Compound; Symmetry; Method; Electron effective mass m* [m₀]
triclinic AcNaO8S2; P-1; r2SCAN; 0.49